| crystal | system | functional | remark | result |
|---|---|---|---|---|
| reaction MoHCp(CO)3* + O* → MoHCp(CO)2* + CO2* on Mo(110) | - | RPBE//rev-vdW-DF2 | this method puts whole depositions too far uphill | reaction energy (each species adsorbed separately) 0.81 eV |
| step in which adsorbed CH3CC(O)CCHCHC and adsorbed O react to give adsorbed CH2CC(O)CCHCHC and adsorbed OH on Ir(111) | - | r2SCAN+rVV10//rev-vdW-DF2 | not checked against measurements | reaction energy (each species adsorbed separately) 0.08 eV |
| clean W(110) | reaction MoCl5 → MoCl4* + Cl* at a full inhibitor layer of bis(dimethylamino)dimethylsilane (bound by SiMe2(NMe2)2 → SiC4H12N* + C2H6N*; 1.3 per nm²), A = 1.48 nm² per cell | rev-vdW-DF2//r2SCAN+rVV10 | not checked against measurements; the inhibitors move aside, over an unknown barrier | reaction energy (from the separated reactants to the adsorbed products) -3.63 eV |
| elementary step SiH3CH3* + * → SiH2CH3* + H* on Mo3Si(110) with Si termination | - | rev-vdW-DF2 | not checked against measurements | reaction energy (each species adsorbed separately) 0.02 eV |